First-principles data

Formula & Case & Functional & d$_{TS}$(B–H) of the bond cleaved in the reaction [angstrom] & Lower bound on the imaginary frequency of the transition state [cm^-1] & ZPE correction to the transition-state energy, relative to the separated reactants [eV] \\
\hline
clean Ru(0001) surface & reaction HBpin → B(pin)* + H* (HBpin = pinacolborane), supercell area of 1.01 nm² & r2SCAN+rVV10 & 1.99 & 348 & -0.16 \\